When the (10-10) face of CrPPd (P-62m) (16.4 Å thick film) is calculated with HSE06, the work function is 4.4 eV.
We ran GGA-PBEsol on Nb_W (next to 5 S and 1 Te) in a sheet of S3TeW2 (1/12 substitution) (remark: doubtful) and found that its work function is 5.8 eV.
When a sheet of TaSnPt2Se8 (Pm) (1 layer) is calculated with LDA, the density of states within about 0.2 eV of the Fermi level is 0.289 states/eV per atom.
We ran rev-vdW-DF2 on Rb2KAt3 (P-3m1) (remark: doubtful: it includes the strain energy of another functional's geometry) and found that its formation energy is -1.5 eV per atom.
When Pd_Zn in zinc orthosilicate phase II (1/12 substitution) is calculated with HSE06, the lattice constant a is 7.049 Å, the lattice constant c is 6.476 Å, the mean distance from the doped site to its 4 nearest neighbours is 2.155 Å and the change in volume per atom is 0.612 %.
We ran GGA-PBEsol on neutral V_Pt (site 2 of 4) in Hf2Pt9Ta (P4/mmm) (24 atoms per supercell) and found that its density of states within about 0.4 eV of the Fermi level is 0.602 states/eV per atom.
We ran GGA-PBEsol on the (110) surface of Ca2Pd2Au3 (C2/m) (12.0 Å film) and found that its work function is 3.3 eV.
When the (100) face of K2O4PTl (Imm2) (5.7 Å thick film) is calculated with LDA (remark: doubtful: it includes the strain energy of another functional's geometry), the surface energy is 0.4 J/m².
When the (110) face of PV3 (I-4) (13.1 Å thick film) is calculated with HSE12s, the calculated band gap is 0.0 eV.
When a neutral N vacancy in Ta4Al2CN (P-3m1) (32-atom cell) is calculated with r²SCAN-L, the density of states within about 0.4 eV of the Fermi level is 0.374 states/eV per atom.
When Ag2CaLi2P2 (R-3m) is calculated with PET-OMat-S (machine-learned potential), the formation energy is -0.6 eV per atom.
When In_Al (2-fold site) in Al5Fe (I4/mcm) (1/40 substitution) is calculated with HSE06, the density of states within about 0.4 eV of the Fermi level is 0.400 states/eV per atom.